Simulation summary

- rhombohedral RbDyS2(0001) covered by monoclinic MoTe2(001): r²SCAN+rVV10 (remark: this method failed a lab check: work of separation) interface separation energy 0.311 J/m2
- orthorhombic Ba2ZnAs2(010) covered by cubic AuZn(110): r²SCAN+rVV10 (remark: this method failed a lab check: work of separation) interface separation energy 1.34 J/m2
- Ga(010) on LiNbO3(11−20) (lithium niobate structure): r²SCAN+rVV10 (remark: this method failed a lab check: a work of adhesion's change between two substrates) work of interfacial separation per unit area 0.770 J/m2, interfacial work of adhesion (bounded above by 2γ of the metal) 0.774 J/m2, Young's contact angle 114 deg
- cubic CoSi2(111) covered by body-centered cubic Nb(110): r²SCAN+rVV10 interface separation energy 4.13 J/m2, shortest nearest-neighbour distance across the interface 2.46 Å, ΔΦ (Nb relative to CoSi2) -0.532 eV